- BMgN<sub>2</sub>Na in I-4m2: MVS hole conductivity effective mass (directional harmonic mean) 1.531 m_0
- As<sub>3</sub>LiO<sub>8</sub> in C2/m: DFT (PBEsol) (remark: doubtful) hole conductivity effective mass (directional harmonic mean) 2.600 m_0
- CdAl4P4Se in R3m: optB86b-vdW hole conductivity effective mass (directional harmonic mean) 0.461 m_0
- LiTaOsPb in F-43m: DFT (r2SCAN) hole conductivity effective mass (directional harmonic mean) 0.476 m_0
- K2NaLiS2 in P-4m2: AK13 (remark: doubtful) hole conductivity effective mass (directional harmonic mean) 2.220 m_0
- Ag<sub>2</sub>AlGaS<sub>4</sub> in I-4: DFT (PBEsol) hole conductivity effective mass (directional harmonic mean) 0.523 m_0, G<sub>H</sub> 21.49 GPa, Young's modulus E in the Hill approximation 58.75 GPa, elastic stiffness constant C<sub>11</sub> 94.73 GPa, elastic stiffness constant C<sub>12</sub> 65.71 GPa
- FH<sub>2</sub>KNa<sub>2</sub> in Amm2: DFT (r2SCAN) hole conductivity effective mass (directional harmonic mean) 1.696 m_0, maximum zone-centre vibrational frequency of the computational cell 925.6 cm^-1, excess enthalpy over a mechanical mixture of I4/mmm K<sub>3</sub>H<sub>2</sub>F and I4/mmm Na<sub>3</sub>H<sub>2</sub>F 45.38 meV per atom
- BaCaF<sub>6</sub>Hg in Imm2: DFT (PBEsol) (remark: doubtful) hole conductivity effective mass (directional harmonic mean) 6.814 m_0